Compound & Space group & Method & Average volume per atom [Å³ per atom] \\
\hline
TiHfZn4 & F-43m & HSE & 15.9 \\
CaCuZn & Imma & DFT-LDA & 17.1 \\